ordered MoS1.5Se0.5 in Pmn21, No. 31, neutral V_Se, 24-atom cell; PBE+D3(BJ); mean outward shift of the defect site's first shell of neighbours: -0.046 Å; largest shift of a host atom: 0.053 Å